Calculations on Ni6Ge2P (space group P-62m, hexagonal) (+1% biaxial strain in the (0001) plane) with DFT (PBEsol) yield a strain normal to the (0001) plane of -1.697 %.
Calculations on Ti2PBr (space group P-6m2, hexagonal) (-1% biaxial strain in the (0001) plane) with DFT (PBE) yield a strain normal to the (0001) plane of 0.537 %.
With DFT (PBEsol), we obtain for MgZn2O3 (space group P3m1, trigonal) (-1.2% biaxial strain in the (0001) plane) a strain normal to the (0001) plane of 1.253 %.
Calculations on Hg6ZnSeTe6 (space group R3m, rhombohedral) (+1% biaxial strain in the (0001) plane) with DFT (PBE) yield a strain normal to the (0001) plane of -0.734 %.
Calculations on SiGe (space group R-3m, rhombohedral) (+0.75% biaxial strain in the (0001) plane) with DFT (PBEsol) yield a strain normal to the (0001) plane of -0.312 %.
With PBE+D3(BJ), we obtain for Pt4S3Se5 (space group P3m1, trigonal) (-0.8% biaxial strain in the (0001) plane) a strain normal to the (0001) plane of 1.210 %.
Calculations on CuIn2SnO6 (space group P-6m2, hexagonal) (-1% biaxial strain in the (0001) plane) with r2SCAN meta-GGA yield a strain normal to the (0001) plane of 1.081 %.
Calculations on MoSiC2 (space group P3m1, trigonal) (-1.5% biaxial strain in the (0001) plane) with r2SCAN meta-GGA yield a strain normal to the (0001) plane of 0.930 %.
With PBE+D3(BJ), we obtain for WMoS2Se2 (space group P-6m2) (-1.5% biaxial strain in the (0001) plane) a strain normal to the (0001) plane of 0.541 %.
Calculations on CaPt2Al9 (space group P6/mmm, hexagonal) (+1% biaxial strain in the (0001) plane) with DFT (PBE) yield a strain normal to the (0001) plane of -0.950 %.
Calculations on α-GaN (+0.75% biaxial strain in the (0001) plane) with DFT (PBE) yield a strain normal to the (0001) plane of -0.335 %.
With DFT (PBE), we obtain for HfMoN2 (space group P-6m2) (-1.5% biaxial strain in the (0001) plane) a strain normal to the (0001) plane of 0.710 %.
Calculations on Ge2Sn (space group P3m1, trigonal) (-0.75% biaxial strain in the (0001) plane) with DFT (PBE) yield a strain normal to the (0001) plane of 0.420 %.
With DFT (PBE), we obtain for Sc2CS (space group P3m1) (-1.5% biaxial strain in the (0001) plane) a strain normal to the (0001) plane of 1.541 %.
Calculations on HfZrSnS6 (space group P3m1) (+0.75% biaxial strain in the (0001) plane) with PBE+D3(BJ) yield a strain normal to the (0001) plane of -0.381 %.
Calculations on Ti2CSi (space group R-3m, rhombohedral) (+0.8% biaxial strain in the (0001) plane) with DFT (PBEsol) yield a strain normal to the (0001) plane of -0.538 %.